Computed values

| Compound | Symmetry | Case | Method | Result |
|---|---|---|---|---|
| Sn2In3Au3 | Pmm2, No. 25 | (110) surface, film thickness 4.8 Å | WC | electronic DOS in a window of about ±0.2 eV centered on the Fermi energy 0.433 states/eV per atom |
| SnRu5Ti4 | P4/mmm, No. 123 | - | vdW-DF3-opt1 | electronic DOS in a window of about ±0.2 eV centered on the Fermi energy 0.215 states/eV per atom |
| Zn3Cu2Au4 | C2/m, No. 12 | (001) surface, film thickness 17.7 Å | r2SCAN | electronic DOS in a window of about ±0.2 eV centered on the Fermi energy 0.278 states/eV per atom |
| MoW6 | I4/mmm, No. 139 | (101) surface, film thickness 9.4 Å | WC | electronic DOS in a window of about ±0.2 eV centered on the Fermi energy 0.763 states/eV per atom |
| NiIr2 | Pnma, No. 62 | (001) surface, film thickness 3.9 Å | LDA | electronic DOS in a window of about ±0.2 eV centered on the Fermi energy 1.477 states/eV per atom; spin polarisation of the electronic states near the Fermi level -2.24 %; largest local spin magnetic moment μ_spin 0.686 Bohr magnetons |
| Ti2Hf3C5 | Immm, No. 71 | (010) surface, film thickness 6.8 Å | PBEsol | electronic DOS in a window of about ±0.2 eV centered on the Fermi energy 0.167 states/eV per atom |
| V5Ge | Cmmm | (100) surface, 10.3 Å film | PBEsol | electronic DOS in a window of about ±0.2 eV centered on the Fermi energy 1.066 states/eV per atom |
| Nb3Hf2C2N3 | C2/m, No. 12 | (100) surface, film thickness 18.4 Å | PBEsol | electronic DOS in a window of about ±0.2 eV centered on the Fermi energy 0.434 states/eV per atom |
| InSnBi | P3m1 | (11-20) surface, 5.1 Å film | r2SCAN | electronic DOS in a window of about ±0.2 eV centered on the Fermi energy 0.201 states/eV per atom |
| RuBiAs | P21/c | (010) surface, 6.4 Å film | HSE06 | electronic DOS in a window of about ±0.2 eV centered on the Fermi energy 0.373 states/eV per atom |
| Pd2Co3Fe | P3m1, No. 156 | (11-20) surface, film thickness 7.8 Å | HSE06 | electronic DOS in a window of about ±0.2 eV centered on the Fermi energy 0.244 states/eV per atom; spin polarisation of the electronic states near the Fermi level 1.68 %; largest local spin magnetic moment μ_spin 3.304 Bohr magnetons |
| Pd4AgO8 | C2/m | (110) surface, 10.4 Å film | AM05 | electronic DOS in a window of about ±0.2 eV centered on the Fermi energy 0.622 states/eV per atom |
| Zn4Au2Zr3 | C2/m, No. 12 | (001) surface, film thickness 7.0 Å | r2SCAN+SOC | electronic DOS in a window of about ±0.2 eV centered on the Fermi energy 0.630 states/eV per atom |
| AlAgZr | - | (100)-cut slab, ca. 11 Å thick, outermost silver exchanged for copper | HISS | electronic DOS in a window of about ±0.2 eV centered on the Fermi energy 0.512 states/eV per atom |
| PtFe2 | I41/amd, No. 141 | (001) surface, film thickness 11.3 Å | EV93 | electronic DOS in a window of about ±0.2 eV centered on the Fermi energy 0.907 states/eV per atom; spin polarisation of the electronic states near the Fermi level -74.42 %; largest local spin magnetic moment μ_spin 3.010 Bohr magnetons |
| GaNi7P2 | I4/mmm, No. 139 | (100) surface, film thickness 5.4 Å | r2SCAN+rVV10 | electronic DOS in a window of about ±0.2 eV centered on the Fermi energy 0.571 states/eV per atom |